monoclinic ZrO2 [P21/c], Zn on Zr's site, charge -2; HSE06; distance from Zn to O (the 4th nearest O): 2.23 Å; stretching force constant between Zn and O (the 4th nearest O): 0.0 eV/Å²; distance from Zn to O (the 5th to 6th nearest O): 2.33 Å; stretching force constant between Zn and O (the 5th to 6th nearest O): -1.3 eV/Å²; distance from Zn to O (the 7th nearest O): 2.52 Å; stretching force constant between Zn and O (the 7th nearest O): -1.2 eV/Å²